First-principles data

antipolar Pbca Hf$_{0.5}$Zr$_{0.5}$O$_{2}$ (001) slab in vacuum (6 cation layers), 10.0 × 5.2 × 5.1 Å cell setting, Hf/Zr ordered in alternate layers, 2 O removed per 53 Å² of each surface and 2 F added per atom removed | r2SCAN+rVV10 (remark: not checked against measurements) | mean cation Bader charge in cation layer 1 (counted from the surface, mean of both faces): 2.68 e | mean cation Bader charge in cation layer 2 (counted from the surface, mean of both faces): 2.67 e | mean cation Bader charge in cation layer 3 (counted from the surface, mean of both faces): 2.67 e
free-standing (110) film of zinc blende GaN (F-43m) that is 10 cation layers thick, indices based on a 4.5 × 4.5 × 4.5 Å unit cell, 2×2 supercell, coverage of 3 H$_{2}$O per 57 Å² on each side | r2SCAN+rVV10 (remark: not checked against measurements) | mean cation Bader charge in cation layer 1 (counted from the surface, mean of both faces): 1.69 e | mean cation Bader charge in cation layer 2 (counted from the surface, mean of both faces): 1.64 e | mean cation Bader charge in cation layer 3 (counted from the surface, mean of both faces): 1.61 e | mean cation Bader charge in cation layer 4 (counted from the surface, mean of both faces): 1.61 e | mean cation Bader charge in cation layer 5 (counted from the surface, mean of both faces): 1.61 e
free-standing (001) slab of tetragonal (P42/nmc) HfO$_{2}$ with 6 cation layers, 1 adsorbed HCl per face per 25 Å² surface unit cell, indices based on a 3.6 × 3.6 × 5.2 Å unit cell | r2SCAN+rVV10 (remark: not checked against measurements; the film left that phase as it relaxed, and what it became depends on the search) | mean cation Bader charge in cation layer 1 (counted from the surface, mean of both faces): 2.60 e | mean cation Bader charge in cation layer 2 (counted from the surface, mean of both faces): 2.64 e | mean cation Bader charge in cation layer 3 (counted from the surface, mean of both faces): 2.65 e
free-standing fluorite (Fm-3m) CeO$_{2}$(100) slab with 6 cation layers, peroxo groups on both surfaces from 1 additional O per 29 Å² on each | r2SCAN+rVV10 (remark: not checked against measurements) | mean cation Bader charge in cation layer 1 (counted from the surface, mean of both faces): 2.34 e | mean cation Bader charge in cation layer 2 (counted from the surface, mean of both faces): 2.38 e | mean cation Bader charge in cation layer 3 (counted from the surface, mean of both faces): 2.38 e
isolated Al$_{2}$O$_{3}$($\bar{2}$01) slab of 6 cation layers built from the θ phase (C2/m), indices based on a 11.8 × 2.9 × 5.6 Å unit cell, 2×1 supercell, coverage of 2 H$_{2}$O per 41 Å² on each side | r2SCAN+rVV10 (remark: not checked against measurements) | mean cation Bader charge in cation layer 1 (counted from the surface, mean of both faces): 2.50 e | mean cation Bader charge in cation layer 2 (counted from the surface, mean of both faces): 2.50 e | mean cation Bader charge in cation layer 3 (counted from the surface, mean of both faces): 2.50 e